Calculated properties

## TiN (space group Fm-3m, cubic), Sn solute, element-rich limits at μ_i = μ_i(pure element) or where a vacancy formation energy reaches zero, other compounds neglected
r2SCAN results
remark: this method missed its lab check
activation energy for N-vacancy-mediated diffusion at equilibrium under Ti-rich conditions, referenced to the most stable site: 5.68 eV
Q (V_N mechanism, equilibrium, N-rich, from the most stable site): 12.33 eV

## NbN (space group P-6m2, hexagonal), Sn solute, element-rich limits at μ_i = μ_i(pure element) or where a vacancy formation energy reaches zero, other compounds neglected
RPBE on r2SCAN geometries results
remark: the same calculation in r2SCAN missed its lab check; this route is in doubt
activation energy for N-vacancy-mediated diffusion at equilibrium under Nb-rich conditions, referenced to the most stable site: 8.41 eV
Q (V_N mechanism, equilibrium, N-rich, from the most stable site): 14.14 eV